tungsten carbide (WC) in No. 187, Ti in solid solution, rich limits set by the pure elements or spontaneous vacancies, ignoring other compounds / optB86b-vdW on r2SCAN geometries (remark: not checked against measurements) / equilibrium interstitial diffusion activation energy Q in the W-rich limit, measured from its lowest-energy site 10.86 eV / equilibrium interstitial diffusion activation energy Q in the C-rich limit, measured from its lowest-energy site 11.35 eV
ZrCpCl3* + AlCl3* → ZrCpCl2* + AlCl4* on Al-terminated D0_23-ZrAl3(110) / optB88-vdW//rev-vdW-DF2 (remark: this method puts whole depositions too far uphill) / reaction energy E_rxn, non-interacting separate adsorbates -0.04 eV